Calculations on substitutional F (FC) in cubic diamond (C) (charge +2, spin 1/2, about C3v symmetry, nucleus: C with 1 F at 1.46 Å and 3 C at 1.51 Å, 2.93 Å from the atom with the most spin) with DD-PBE0 on HSE06 geometries yield an A_iso(¹³C) of 8.03 MHz, an axial component b of the carbon-13 hyperfine tensor (A∥ = a + 2b) of 5.78 MHz and a net unpaired spin inside the atomic Voronoi polyhedron of 0.043 electrons.
Calculations on B at an interstitial site (Bᵢ) in 4H-SiC (4H polytype, charge +2, spin 1/2, about C3v symmetry, nucleus: C with 1 B at 1.67 Å and 4 Si at 1.94 to 2.02 Å, 1.67 Å from the atom with the most spin, mean of 3 alike) with HSE06 yield an A_iso(¹³C) of 2.60 MHz, an axial component b of the carbon-13 hyperfine tensor (A∥ = a + 2b) of 4.52 MHz, a net unpaired spin inside the atomic Voronoi polyhedron of 0.046 electrons and a net p-electron spin within the atom's projector augmented-wave sphere of 0.014 electrons.